Calculated properties

When an O atom (bonded to 1 Ga and 2 Zn at 1.87 to 1.91 Å) in low-density non-crystalline InGaZnO4 (mass density 5.24 g/cm³) (quenched structure 4, no defects) is calculated with r2SCAN with semicore states (remark: such values missed their lab check; a learned potential made the glass), the quadrupole coupling C_Q of ¹⁷O is 5.04 MHz.